First-principles data

formula  case  theory  remark  result
vacant O site in amorphous Ga2O3  Fermi level at the conduction band minimum, against ½O2  r²SCAN  a learned potential made the glass; not checked against measurements  standard deviation over samples of the lowest formation energy plus long-range migration barrier (charge +2) 0.30 eV
interstitial H in amorphous In-Zn oxide (In:Zn = 1:5)  Fermi level at the conduction band minimum, against ½H2  DD-PBE0  a learned potential made the glass; the activation energy is too high, to judge by measurements  standard deviation over samples of the lowest formation energy plus long-range migration barrier (charge +1) 0.10 eV
oxygen vacancy in amorphous indium–gallium–zinc oxide (In:Ga:Zn atomic ratio 5:1:6)  Fermi level at the conduction band minimum, against ½O2  HSE06 (relaxed in HSE06)  a learned potential made the glass; not checked against measurements  standard deviation over samples of the lowest formation energy plus long-range migration barrier (charge +2) 0.30 eV
interstitial H in amorphous In-Ga oxide (In:Ga = 2:1)  Fermi level at the conduction band minimum, against ½H2  HISS  a learned potential made the glass; the activation energy is too high, to judge by measurements  standard deviation over samples of the lowest formation energy plus long-range migration barrier (charge +1) 0.11 eV